When B on Si's site next to N on Si's site in diamond cubic Si (Fd-3m) (charge -1, spin 1/2, about C3v symmetry, nucleus: Si with 4 Si at 2.36 Å, 5.59 Å from the atom with the most spin, mean of 3 alike) is calculated with DD-PBE0 on HSE06 geometries (remark: sensitive to the k-mesh; the isotropic part lacks core polarization), the isotropic ²⁹Si hyperfine coupling a is -27.0 MHz and the axial ²⁹Si hyperfine coupling b (A∥ = a + 2b) is -1.35 MHz.